DFT results

At the HSE06 level, interstitial hydrogen near the SiO2-on-Si0.75Ge0.25(110) interface, Si0.75Ge0.25 strained to Si (2.2 Å inside the Si0.75Ge0.25 from interface no. 1, bonded to 2 Si for the +1 charge state, to 1 Si for the -1 charge state) (remark: one site in one model; this method missed its lab check; includes rebonding) shows a vertical level above valence band of Si0.75Ge0.25 (charge +1 to 0) of 1.00 eV, a relaxation energy after the vertical transition (charge +1 to 0) of 0.66 eV, a vertical level above valence band of Si0.75Ge0.25 (charge 0 to +1) of -0.12 eV, a relaxation energy after the vertical transition (charge 0 to +1) of 0.46 eV and a mass-weighted displacement ΔQ between the charge states (+1/0) of 13.1 amu^½ Å.